Computed values

| compound | space group | theory | result |
|---|---|---|---|
| Sc3PtN | Pnma, No. 62 | DFT (r2SCAN) | absorption of a small sphere in water (400 to 700 nm) 15 μm²/μm³; absorption of a small sphere in water (700 to 1350 nm) 9.4 μm²/μm³ |
| RbK2PuBr6 | P2_1/c, No. 14 | r²SCAN+rVV10 | site moments (Pu) 4.80 μB |
| Pr2PtO4 | Cmce | DFT (r2SCAN) | electron mass (along b) 1.4 m_e; electron mass (along c) 1.4 m_e |
| RbLiAgBr3 | P2_1/m, No. 11 | r²SCAN+rVV10 | nearest neighbours (Li–Br) 2.53 Å; nearest neighbours (Ag–Br) 2.76 Å; nearest neighbours (Rb–Br) 3.38 Å |
| BaPdZnGe2 | I-4m2, No. 119 | DFT (r2SCAN) | mean interband ε2 from 800 to 2500 nm 17 |
| RbCoTiS3 | P2_1/m, No. 11 | hybrid DFT (HSE06) | computed band gap 0.89 eV |
| CuCrO3 | C2/m, No. 12 | hybrid DFT (HSE06) | computed least direct gap 0.68 eV |
| C12H10Cl3P | C2/c, No. 15 | hybrid DFT (HSE06) | computed band gap 4.53 eV |
| LaCuBi2 | P4/nmm | r²SCAN+rVV10 | states at the Fermi level 0.31 per eV per atom |
| NaTl2GdF6 | I4/m, No. 87 | DFT (r2SCAN) | sizes of spin moments (with spin-orbit coupling, Gd) 6.81 μB; net spin moment (with spin-orbit coupling) 6.97 μB per formula unit |
| Ag(NH3)Br | P2_1/m, No. 11 | r²SCAN+rVV10 | energy above hull 64 meV/atom; cohesive energy 3.17 eV/atom; density 4.24 g/cm³ |
| La2Zn3GaAl4 | P-4m2, No. 115 | DFT (r2SCAN) | nearest neighbours (Zn–Al) 2.49 Å; nearest neighbours (Ga–Al) 2.59 Å; nearest neighbours (La–Al) 3.28 Å |
| LiBaNiF6 | Cc | r²SCAN+U | electron density of states mass 15 m_e; effective density of conduction states at 300 K 1.5e+21 per cm³; distance to the next conduction band of its spin 0.00 eV; distance to the conduction bottom of the other spin 1.51 eV; hole mass 13 m_e; hole density of states mass 8.0 m_e |
| WRuPt4 | C2/m, No. 12 | DFT (r2SCAN) | volume 14.9 Å³/atom |
| Pr2CrO6 | C2/c, No. 15 | DFT (r2SCAN) | volume 13.8 Å³/atom |
| YHfSi | P4/nmm, No. 129 | DFT (r2SCAN) | unscreened plasma energy of free electrons 2.93 eV; least unscreened plasma energy over polarisations 1.82 eV; lowest plasmon 15.39 eV; sunlight absorbed by an opaque piece 51 %; daylight through a 10 nm film 27 %; width of hyperbolic range 0.00 eV |
| Sc4ZrCu | P4/mmm, No. 123 | DFT (r2SCAN) | permittivity at 633 nm (ε1) -5.3; permittivity at 633 nm (ε2) 12 |
| HfPd8 | I4/mmm | DFT (r2SCAN) | wavelength (dip in reflectance) 460 nm; reflectance (dip in reflectance) 51 % |
| C12H4F4I2N2 | P-1, No. 2 | r²SCAN with spin–orbit coupling | valence spin splitting 0.00 meV; valence spin splitting coefficient α 0.00 eV Å; conduction spin splitting 0.00 meV; conduction spin splitting coefficient α 0.00 eV Å |
| BaLa2Cr2TiO9 | Cmmm, No. 65 | r²SCAN+U | electron density of states mass 10 m_e; effective density of conduction states at 300 K 8.1e+20 per cm³; distance to the next conduction band of its spin 0.08 eV; hole mass 4.2 m_e; hole density of states mass 5.4 m_e; effective density of valence states at 300 K 3.1e+20 per cm³ |
| LaScTe2 | R-3m, No. 166 | r²SCAN+rVV10 | mean Bader basin volume (La) 24.8 Å³; mean Bader basin volume (Sc) 12.7 Å³; mean Bader basin volume (Te) 39.6 Å³ |
| Na4SeO5 | I4 | DFT (r2SCAN) | electron mass (in the ab plane) 0.55 m_e; electron mass (along c) 0.71 m_e |
| Ca2TaNbN4 | P2/m, No. 10 | DFT (r2SCAN) | elastic constant (C11) 418 GPa; elastic constant (C12) 98.5 GPa; elastic constant (C13) 109 GPa; elastic constant (C22) 428 GPa; elastic constant (C23) 108 GPa; elastic constant (C33) 404 GPa |
| RbPSe2S | Immm, No. 71 | r²SCAN+rVV10 | computed least direct gap 1.37 eV |
| FePSe | P2_1/c, No. 14 | DFT (r2SCAN) | electron mass (at 19° from the normal to the bc plane) 1.2 m_e; electron mass (at 19° from c) 2.8 m_e; electron mass (along b) 3.4 m_e |
| Y2Pt6Ga | C2/m, No. 12 | DFT (r2SCAN) | width of hyperbolic range 0.00 eV; mean interband ε2 from 800 to 2500 nm 32 |
| C7H8N2O4S | P-1, No. 2 | r²SCAN+rVV10 | elastic constant (C24) 0.7 GPa; elastic constant (C25) 2.1 GPa; elastic constant (C26) 4.6 GPa; elastic constant (C34) -1.5 GPa; elastic constant (C35) 8.3 GPa; elastic constant (C36) -0.9 GPa |
| K3Co2O4 | C2/c, No. 15 | r²SCAN+U shifted to the HSE06 gap | refractive index at long wavelengths 1.89; electronic permittivity 3.57; refractive index at 589 nm 2.00; birefringence at long wavelengths 0.279; birefringence at 589 nm 0.416; onset of direct absorption at 1 per μm 2.70 eV |
| Sr2NiAg | Amm2, No. 38 | DFT (r2SCAN) | colour CIELAB (L*) 79; colour CIELAB (a*) -2; colour CIELAB (b*) 0.00; colour CIELAB (C*) 2 |
| C9H7I2Mo | P-1, No. 2 | r²SCAN+rVV10 | distance to the next valence band 0.54 eV |
| CuTh2(PO4)3 | C2/c, No. 15 | DFT (r2SCAN) | energy above hull 0.0 meV/atom; cohesive energy 6.25 eV/atom; density 5.40 g/cm³; formation energy with spin-orbit coupling -2.919 eV/atom |
| LaZnInS3 | Pnma, No. 62 | DFT (r2SCAN) | energy of formation -1.39 eV/atom |